When an O atom (bonded to 1 In and 2 Ga at 1.88 to 2.08 Å) in amorphous InGaZnO4 (defect-free, quenched sample 3) is calculated with r2SCAN meta-GGA (remark: such values missed their lab check; a learned potential made the glass), the ¹⁷O C_Q is 3.03 MHz and the EFG tensor asymmetry is 0.55.